First-principles data

At the PBEsol level, Ag6InSn (Fm-3m) shows a mean density of states in a window of roughly ±0.2 eV centred on E_F of 0.297 states/eV per atom.